Within PBEsol, BaIn3Bi2 (C2/m) is found to have a cell volume per atom of 31.3 Å³ per atom.

Within PBEsol, Fe5B2Ga (I4/mcm) is found to have a cell volume per atom of 9.9 Å³ per atom.

Within EAM (force field), Co2Ag5Al (P4mm) is found to have a cell volume per atom of 15.6 Å³ per atom.

Mg4Te3SO16 (P-43m) was studied in SevenNet-l3i5 (machine-learned potential), where its cell volume per atom equals 25.3 Å³ per atom.

Within r2SCAN, Nb2Pd4InGa (Pmmm) is found to have a cell volume per atom of 16.0 Å³ per atom.

Within PBEsol, Cu2HgPbSe4 (Amm2) is found to have a cell volume per atom of 25.1 Å³ per atom.

Within PBEsol, EuCuAuGe2 (F222) is found to have a cell volume per atom of 18.6 Å³ per atom.

Ba3As2S8 (P-3m1) was studied in PBEsol, where its cell volume per atom equals 25.7 Å³ per atom.

L12 CrCo3 was studied in PBEsol (remark: doubtful), where its cell volume per atom equals 10.2 Å³ per atom.

Within PBEsol, AgIBr2 (C2/m) is found to have a cell volume per atom of 29.9 Å³ per atom.

Pd6Sn2Si (P-62m) was studied in PET-MAD-S 1.6 (machine-learned potential), where its cell volume per atom equals 16.2 Å³ per atom.

GaGeS3 (P-31m) was studied in r²SCAN+D3(BJ), where its cell volume per atom equals 20.5 Å³ per atom.

Within r2SCAN, PtCu6 (R-3m) is found to have a cell volume per atom of 12.1 Å³ per atom.

Within MACE-MPA-0 (machine-learned potential), Pd2AuIn2 (P4/mbm) is found to have a cell volume per atom of 19.0 Å³ per atom.

Within rev-vdW-DF2, As4Te3 (C2/m) is found to have a cell volume per atom of 26.0 Å³ per atom.

InAlGa2P3Sb (Pm) was studied in GAM, where its cell volume per atom equals 24.5 Å³ per atom.